Formula  Symmetry  Method  Mean atomic volume [Å3/atom]
MoIrSi  P-62m  OFR2  14.1